Calculated properties

r2SCAN+rVV10 predicts that the band of the skeletal bend at Mo bonded to Cl and three O (mixed with the torsion of OH bonded to Si; 2 modes per cell) at the reacting site after the step O-H* + MoO2Cl2 → O-MoO2Cl* + HCl on (111) face of silicon with one OH grafted onto each outermost silicon atom (cell area 1.2 nm²) (remark: an idealized termination; the product may have lower forms) has an intensity-weighted band centre (harmonic) of 340 cm⁻¹. HISS gives a titanium atom occupying a gallium lattice site (TiGa) in zinc-blende gallium(III) antimonide (total spin moment of 1 μB in the 0 charge state and 2 μB in the -1 charge state) (remark: this method missed its lab check) a (0/-1) CTL above the VBM of 0.44 eV and a (0/-1) CTL below the CBM of 0.64 eV. DD-PBE0 on HSE06 geometries predicts that a gallium atom occupying a silicon lattice site neighboring a gallium atom occupying a silicon lattice site (GaSi–GaSi) in zinc-blende Si0.5Ge0.5 (ordered alloy, charge state -1, S = 1/2, approximately C_2v symmetry) (remark: the cell is far too small for this state) has a total spin population on the Ga atoms of 0.09 electrons, a total spin population on the Ge atoms of 0.54 electrons and a total spin population on the Si atoms of 0.38 electrons. rev-vdW-DF2 predicts that Al(Me-amd)(CH3) adsorbed on Al/Cu-terminated θ-CuAl2(101) (Me-amd: N,N'-dimethylacetamidinate) (remark: this method missed its lab check) has a formation energy referenced to solid Al and gas-phase CH4, NH3 and H2 of 2.78 eV. PBEsol (partly with r2SCAN force constants) + T-matrix and Boltzmann transport gives a sodium interstitial (Na_{i}) in wurtzite gallium mononitride in P6_3mc, hexagonal (charge state +1, free-carrier scattering neglected, directionally averaged) (remark: the same calculation in r2SCAN missed its lab check on dopants that give free carriers; the defect's scattering is probably a little low) a defect density required to reduce the lattice thermal conductivity by 10% at 300 K of 8.8e+18 cm⁻³ and a defect density required to reduce the lattice thermal conductivity by 50% at 300 K of 2e+20 cm⁻³. rev-vdW-DF2 gives an ordered monolayer of the thiol C4H10S (R-SH → RS* + H*, R = butyl, H* on a surface anion) on unmodified MgO (100) surface (3.25 molecules per square nanometre, with 2 in the computational cell) (remark: this kind of calculation missed its lab check; such tilts were far too large; protons moved, so the layer isn't quite the equation's product) a tail tilt ⟨θ⟩ from the surface normal of 69 deg. PBEsol on HSE06 geometries gives Ir on Zr's site in monoclinic ZrO2 in P21/c (charge 0, spin 1/2, about C1 symmetry, nucleus: Ir with 6 O at 1.94 to 2.12 Å, part of the defect and with the most spin) (remark: transition-metal guests' couplings missed their lab check; the orbital term is left out, and may be large; the isotropic part lacks core polarization) an anisotropic ¹⁹³Ir hyperfine constant b (A∥ = a + 2b) of -21.0 MHz. r2SCAN with a full core hole predicts that an O atom (neighbours Ga at 1.84 Å (which has 4 O), Ga at 2.05 Å (5 O), In at 2.21 Å (6 O), In at 2.43 Å (6 O); 2.68 Å from the defect) at an O vacancy (charge 0; the missing O was bonded to 1 In and 2 Ga; nearest metals Ga at 1.5 Å, In at 2.1 Å, Ga at 2.1 Å, In at 3.0 Å and In at 3.5 Å) in non-crystalline In-Ga oxide of metal composition In:Ga = 2:1 (broadened by 1 eV, energy scale aligned to the experimental peak of ZnO) (remark: not checked against measurements; a learned potential made the glass) has an O K-edge absorption intensity at the top of peak 1 of 2 (as a cross section) of 1.21 Mb and an oxygen K-edge photoabsorption cross section at peak 2 of 2 of 0.69 Mb. r2SCAN+rVV10//rev-vdW-DF2 gives adsorbed H2O2 on the iridium (111) surface already bearing 1.9 methylcyclopentadienyl groups per square nanometer (surface cell area 1.61 nm²) (remark: the same calculation in rev-vdW-DF2 missed its lab check on clean surfaces) an energy of adsorption (negative = exothermic) of -0.84 eV. r2SCAN molecular dynamics predicts that the recoil ejection of N from the surface of bare TiN(111), ending in Ti (kick along the outward normal to the N atom, which has 6 N-Ti bonds to the surface and lies 1.14 Å below the highest atom, 0.93 nm² cell at 0 K, one trajectory after a recoil of 9.892 eV) has a force pulling the N atom back toward the surface at 38.97 fs of 2.26 eV/Å, a force pulling the N atom back toward the surface at 47.83 fs of 1.38 eV/Å, a force pulling the N atom back toward the surface at 61.23 fs of 0.69 eV/Å and a force pulling the N atom back toward the surface at 77.44 fs of 0.31 eV/Å. RPBE//rev-vdW-DF2 predicts that the reaction Al(dmap)Cl2* → Al(dmap)Cl* + Cl* on Al-terminated NiAl(100) (dmap: 1-dimethylamino-2-propoxide) has an activation energy from the adsorbed reactant of 0.04 eV and an ETS relative to the gas-phase reactant of -0.98 eV. r²SCAN predicts that an O atom (bonded to 3 In; to 4 In without the defect; 2.46 Å from the defect) at an O vacancy holding one H (charge -1; as H on metal; the missing O was bonded to 4 In; nearest metals In at 2.0 Å, In at 2.2 Å, In at 2.3 Å, In at 2.6 Å and Zn at 3.5 Å) in non-crystalline In-Zn oxide of metal composition In:Zn = 2:1 (remark: not checked against measurements; a learned potential made the glass; it may ionize in a larger cell; metals trap two of the electrons, and in HSE06 such forms are almost never as stable as charge +1; without the cell's charged background, about 0.2 eV higher per unit of positive charge; with the core hole its sign may differ) has an initial-state O 1s core-level binding energy shift relative to the O average in the defect-free film of -0.32 eV and an initial-state O 1s core-level binding energy shift relative to the same atom in the defect-free structure of 0.17 eV. r2SCAN on r2SCAN+rVV10 geometries gives intact adsorbed GaCl3 on bare Rh(111) (coverage 1.01 per nm²) (remark: at best metastable, as a reacted form is lower) a work function (WF) of the surface with the adsorbed species of 5.84 eV. optB86b-vdW gives a 5-layer stack of MoS2 in AbA CaC AcA CaC AbA stacking (sites lettered from the bottom, anions in capitals) (remark: not checked against measurements; this method probably binds layers somewhat too strongly) an interlayer E_bind (per interface) of 25.28 meV/Å^2. HSE gives an O atom (bonded to 3 Al at 1.73 to 1.90 Å; 4.3 Å from the defect's centre; 2.9 Å into the amorphous Al2O3 from the interface at the Ga face (0001) of GaN) at interstitial H (charge -1; 3.3 Å into the amorphous Al2O3 from the interface at the Ga face (0001) of GaN) in a stack of Al2O3 on (0001)-oriented GaN (remark: one small model of the interface; the glass has partly ordered; includes a wider rearrangement of the stack) a ground-state IAO charge of O of -0.91 e. BEEF-vdW on rev-vdW-DF2 geometries predicts that an ordered monolayer of the phosphonic acid C10H6F17O3P (R-PO(OH)2 → RPO3H* + ½ H2, R = 1H,1H,2H,2H-perfluorodecyl) on bare Ni(111) (2.75 molecules per nm², 1 per cell) (remark: not checked against measurements; uncertain by about 0.2 μB) has an adsorption-induced change in the spin magnetic moment of the ferromagnetic slab of 0.1 μB per molecule. r2SCAN+rVV10 gives terbium-doped HfO2 in the polar Pca2_1 phase, Tb on 18.8% of cation sites with compensating V_O on 4.69% of O sites (zero external stress, one Hf26Tb6O61 SQS supercell, one domain, index 1 for the long axis and 3 for the polar axis, pointing along P relative to fluorite) (remark: the polar phase is strongly distorted) a clamped-ion piezoelectric constant e33 of 0.33 C m⁻², an internal-strain contribution to the piezoelectric constant e33 of -1.18 C m⁻² and a clamped-ion elastic constant C33 of 432 GPa. rev-vdW-DF2 gives the band of the O-H stretch of weakly hydrogen-bonded OH bonded to Ga (one mode per cell) at the reacting site before the step O-H* + Si(OEt)4 → O-Si(OEt)3* + EtOH on OH-terminated amorphous InGaZnO4 (6.9 OH nm⁻²) (cell area 1.2 nm²) (remark: such values missed their lab check in r2SCAN+rVV10; one small patch, and a learned potential made the glass) a harmonic vibrational wavenumber ν̃ of 3661 cm⁻¹. r2SCAN+rVV10 on r2SCAN geometries gives nickel interstitial in amorphous As2Se3 (charge state q = +2, electron chemical potential at midgap, average over the cells' most stable sites) (remark: not checked against measurements; a learned potential made the glass; the guest binds to a flaw of the glass in some cells) a solution energy relative to bulk Ni of 0.74 eV and a solution energy referenced to the isolated Ni atom of -4.11 eV. r2SCAN on HSE06 geometries predicts that C on O's site next to Ge on Ga's site in β-Ga2O3 in C2/m (charge 0, spin 1/2, on the Ga site with 4 O at a mean 1.84 Å and the O site with 3 Ga at a mean 1.87 Å, about C1 symmetry, nucleus: O with 1 Ge at 1.81 Å and 3 Ga at 2.03 to 2.22 Å, 2.96 Å from the atom with the most spin) (remark: in a test radical the isotropic part was over 25% off the all-electron value) has a ¹⁷O isotropic hyperfine coupling constant of -6.86 MHz and an anisotropic ¹⁷O hyperfine coupling constant b (A∥ = a + 2b) of -2.02 MHz. PBEsol ΔSCF on r2SCAN+rVV10 geometries gives a C atom (in C8H17FeN2; bonded to 3 H and C; C-C 1.50 Å) of the adsorbed product of the step O-H* + Fe(iPr-amd)2 → O-Fe(iPr-amd)* + HiPr-amd (iPr-amd = N,N'-diisopropylacetamidinato) on SiO2(101) (α-cristobalite, single SiOH: 4.9 nm⁻²) (adsorbate coverage of 0.61 per nm²) (remark: not checked against measurements; the product may have lower forms; less sure, as electrons probably drifted into a level that the hole pulls down) a C 1s CLS relative to C coordinated to 4 H in an isolated CH4 molecule of -0.09 eV. r2SCAN+rVV10//rev-vdW-DF2 gives Al(C2H5)3 adsorbed on the Al-terminated RuAl(100) surface pre-covered by 5.6 Cl nm⁻² (surface cell area 1.07 nm²) (remark: the same calculation in rev-vdW-DF2 missed its lab check on clean surfaces; the search may have missed a lower arrangement of the layer; it binds differently on the clean surface) a weakening of adsorption relative to the clean surface (positive if weaker) of -0.08 eV. LAK on r2SCAN geometries predicts that an O atom (bonded to 1 In and 2 Ga; 1.56 Å from the defect) at interstitial H (charge +1; as a hydroxyl; nearest metals Ga at 2.3 Å, Zn at 2.4 Å, Zn at 2.4 Å, Ga at 2.7 Å and Zn at 2.7 Å) in amorphous 1:3:2 indium-gallium-zinc oxide (remark: such values missed their lab check; a learned potential made the glass; the sign means little, as η is near 1) has a ¹⁷O quadrupole coupling constant (C_Q) of -4.24 MHz. PBEsol on r2SCAN+rVV10 geometries predicts that an unsupported 8-cation-layer (101) slab cleaved from ferroelectric o-Hf0.5Zr0.5O2 (Pca21) (peroxide-forming O adatoms at a coverage of 1 per 37 Å² on each side, polar axis along [001], Hf and Zr on alternating planes) (remark: not checked against measurements; it may have no barrier to the lower form; only metastable) has a vacuum level offset ΔE_vac (positive polar face minus negative polar face) of -2.07 eV.